Computed values

1. Mo(CH2CHCH2)Cp(CO)2 adsorbed on Mo(110) precovered with 9.1 NH per nm², slab cell with a surface area of 1.75 nm²: rev-vdW-DF2 (remark: the layer has a lower arrangement that the search missed) net Bader charge of the adsorbate -2.74 e, adsorption-induced work function change -0.08 eV, wavenumber of the stiffest harmonic adsorbate mode 3161 cm-1
2. CHC(C)CH(O)CC adsorbed on Ir(100): rev-vdW-DF2 net Bader charge of the adsorbate -1.38 e, work function shift on adsorption at 1 adsorbate per 1.19 nm² -0.52 eV, wavenumber of the stiffest harmonic adsorbate mode 3044 cm-1